{"formula": "BaZrSe3", "sg": "Cmmm", "xc": "DFT-r2SCAN", "crystal density [g/cc]": 5.312, "mean NN distance [Å]": 2.782, "unit-cell edge length a [Å]": 7.246, "b lattice parameter [Å]": 15.37, "cell parameter along the c axis [Å]": 5.227, "Se-site bond length averaged over the 2 nearest neighbours [Å]": 2.660}
{"formula": "Ga₂Te₅", "sg": "I4/m", "xc": "DFT-r2SCAN", "crystal density [g/cc]": 5.617, "mean NN distance [Å]": 2.707, "unit-cell edge length a [Å]": 8.151, "cell parameter along the c axis [Å]": 6.919, "Ga-site bond length averaged over the 4 nearest neighbours [Å]": 2.651, "experiment": "density 5.85 g/cm³ (tetragonal), a = 7.913, c = 6.848 Å (tetragonal)"}
{"formula": "SnCdPb₂Te₄", "sg": "R3m", "xc": "DFT-PBEsol", "crystal density [g/cc]": 7.712, "mean NN distance [Å]": 3.121, "unit-cell edge length a [Å]": 4.463, "cell parameter along the c axis [Å]": 43.30, "Te-site bond length averaged over the 6 nearest neighbours [Å]": 3.147}
{"formula": "PbSrSeO₆", "sg": "P312", "xc": "DFT-r2SCAN", "crystal density [g/cc]": 6.050, "mean NN distance [Å]": 1.935, "unit-cell edge length a [Å]": 5.306, "cell parameter along the c axis [Å]": 5.289, "Se-site bond length averaged over the 6 nearest neighbours [Å]": 1.815}
{"formula": "Nb₅TaN₆", "sg": "P6̄", "xc": "DFT-r2SCAN", "crystal density [g/cc]": 8.824, "mean NN distance [Å]": 2.087, "unit-cell edge length a [Å]": 5.223, "cell parameter along the c axis [Å]": 5.811, "mean separation ⟨d⟩ between tantalum and its 3 closest neighbors [Å]": 2.156, "mean separation ⟨d⟩ between niobium and its 3 closest neighbors [Å]": 2.122}
{"formula": "CuRh₂Ir₂", "sg": "Cm", "xc": "DFT-r2SCAN", "crystal density [g/cc]": 16.04, "mean NN distance [Å]": 2.657, "unit-cell edge length a [Å]": 8.452, "b lattice parameter [Å]": 3.785, "cell parameter along the c axis [Å]": 5.980, "β (conventional cell) [degrees]": 135.0}
{"formula": "Bi₃S₃Se₂", "sg": "I4/mmm", "xc": "rVV10", "crystal density [g/cc]": 6.926, "mean NN distance [Å]": 2.746, "unit-cell edge length a [Å]": 4.354, "cell parameter along the c axis [Å]": 44.56, "Se-site bond length averaged over the 4 nearest neighbours [Å]": 3.003}
{"formula": "CoAsS₄", "sg": "C2/m", "xc": "r²SCAN+rVV10", "crystal density [g/cc]": 3.999, "mean NN distance [Å]": 2.268, "unit-cell edge length a [Å]": 11.43, "b lattice parameter [Å]": 3.346, "cell parameter along the c axis [Å]": 5.780, "β (conventional cell) [degrees]": 100.1}